Computed values

| Compound | Space group | System | Method | Remark | Result | measured |
|---|---|---|---|---|---|---|
| ordered In0.8Al0.2P | I-4m2, No. 119 | - | GFN1-xTB (tight binding) | - | lowest optical phonon at the zone centre (negative if imaginary) 47.44 cm⁻¹ | - |
| CuMoRh | Imm2, No. 44 | - | DFT (PBEsol) | - | lowest optical phonon at the zone centre (negative if imaginary) 153.6 cm⁻¹ | - |
| CSi | Imm2, No. 44 | 4 GPa | DFT (PBEsol) | - | lowest optical phonon at the zone centre (negative if imaginary) 300.5 cm⁻¹; mean lattice thermal conductivity at 300 K 261.5 W/(m K); mean lattice thermal conductivity at 300 K with a single isotope of each element 283.1 W/(m K) | CSi (phase not stated) at ambient pressure: thermal conductivity 4.9 W/(cm K) (approximate) |
| F6NO2V | Cmmm, No. 65 | 3 GPa | PET-OMat-S+D3(BJ) (machine-learned potential) | - | lowest optical phonon at the zone centre (negative if imaginary) 36.57 cm⁻¹ | - |
| Ag5Sc | P4/mmm, No. 123 | - | PET-OMat-S (machine-learned potential) | - | lowest optical phonon at the zone centre (negative if imaginary) 74.06 cm⁻¹ | - |
| CaGeIn4Se8 | R3m, No. 160 | keeping the CaGeIn4S8 lattice | SevenNet-0 (machine-learned potential) | doubtful: a control may not isolate what it is meant to, or may not be quite as described | lowest optical phonon at the zone centre (negative if imaginary) 13.48 cm⁻¹ | - |
| ordered Mg0.25Cd0.5Hg0.25Te | P-42m, No. 111 | 2 GPa | MACE-MPA-0 (machine-learned potential) | - | lowest optical phonon at the zone centre (negative if imaginary) 17.33 cm⁻¹ | - |
| ordered Ga0.5Al0.5As0.25Sb0.75 | R3m, No. 160 | - | DFT (r2SCAN) | - | lowest optical phonon at the zone centre (negative if imaginary) 41.88 cm⁻¹ | - |